First-principles data

compound & space group & case & theory & result & experiment \\
\hline
RbTiCl$_3$ & P6$_3$/mmc, hexagonal & - & r²SCAN+rVV10 & ΔE$_f$ -2.10 eV atom⁻¹ & RbTiCl3 (phase not stated): formation enthalpy = -246.6 kcal/mol \\
CsNi2AuSe4 & Cmmm & - & r²SCAN+rVV10 & D$_{calc}$ 5.71 g/cm³; formation energy with respect to competing phases 61 meV atom⁻¹; atomisation energy per atom 3.64 eV atom⁻¹ & - \\
BaSc$_2$F$_8$ & C2, monoclinic & - & PBE0 & ΔE$_f$ -4.15 eV atom⁻¹ & - \\
La2Mn2GeO7 & P-421m & - & DFT-r2SCAN & average volume per atom 14.4 Å³ per atom & - \\
BiF$_3$ & Ama2, orthorhombic & - & DFT-HSE06 & calculated minimum vertical gap between the valence and conduction bands 6.78 eV & - \\
CsAlSe$_2$ & C2/c, monoclinic & - & DFT-r2SCAN & ΔE$_f$ -1.40 eV atom⁻¹ & - \\
NaCaRh$_4$ & F-43m, cubic & - & DFT-r2SCAN & D$_{calc}$ 7.67 g/cm³; formation energy with respect to competing phases 97 meV atom⁻¹; atomisation energy per atom 4.28 eV atom⁻¹; DOS at E$_F$ 0.82 per eV per atom & - \\
Sc$_2$CrFeSi$_2$ & P2$_1$/m, monoclinic & no spin & DFT-r2SCAN & average volume per atom 15.1 Å³ per atom & - \\
NaMo$_2$O$_4$ & P-1, triclinic & - & r²SCAN+rVV10 & D$_{calc}$ 5.59 g/cm³; atomisation energy per atom 5.59 eV atom⁻¹ & - \\
Li2MgS2 & P3m1 & - & r²SCANh & average volume per atom 17.6 Å³ per atom & - \\
KNaCo$_2$O$_4$ & I-4, tetragonal & - & r²SCAN+U & average volume per atom 13.8 Å³ per atom & - \\
Rb2TcCl6 & Fm-3m & - & r²SCAN+rVV10 & D$_{calc}$ 3.33 g/cm³; formation energy with respect to competing phases -161 meV atom⁻¹; atomisation energy per atom 3.55 eV atom⁻¹ & - \\
Ru$_3$Ga$_2$Ge$_3$ & P-4n2, tetragonal & - & DFT-r2SCAN & D$_{calc}$ 9.23 g/cm³; formation energy with respect to competing phases 1 meV atom⁻¹; atomisation energy per atom 4.89 eV atom⁻¹ & - \\
Au$_3$In$_2$Sn$_4$ & Imm2, orthorhombic & - & DFT-r2SCAN & bulk modulus B$_0$ 73 GPa & - \\
KAuTe & P6$_3$/mmc, hexagonal & - & r²SCAN+rVV10 & ΔE$_f$ -0.73 eV atom⁻¹ & - \\
Ba$_3$Sr$_4$O$_7$ & Immm, orthorhombic & - & DFT-r2SCAN & D$_{calc}$ 5.47 g/cm³; formation energy with respect to competing phases 36 meV atom⁻¹; atomisation energy per atom 5.22 eV atom⁻¹ & - \\
Mg$_3$PoSe$_2$ & P6$_3$/mmc, hexagonal & - & DFT-HSE06 & calculated band-gap energy 0.87 eV & - \\
CrAsO$_4$ & I4$_1$md, tetragonal & compare: structure & RPBE against the same structure & RPBE energy above the lower-energy polymorph in the attempt's report 39 meV atom⁻¹ & - \\
Fe2VO4F2 & P21 & - & r²SCAN+U & net spin moment 0.11 μ_B/atom & - \\
KHgP & P63/mmc & - & DFT-r2SCAN & bulk modulus B$_0$ 34 GPa & - \\
Ag$_3$TaS$_4$ & P-43m, cubic & - & DFT-HSE06 & calculated band-gap energy 2.78 eV & - \\
AuGaSn & P4/nmm, tetragonal & - & DFT-r2SCAN & average volume per atom 22.0 Å³ per atom & - \\
Li$_2$ZrTeO$_6$ & R3, rhombohedral & - & DD-r²SCANH with spin-orbit coupling & calculated band-gap energy 6.06 eV & band gap = 4.06 eV \\
SbSeI & Pnma, orthorhombic & - & DFT-HSE06 & calculated band-gap energy 1.84 eV & band gap = 1.7 eV (single crystal, indirect) \\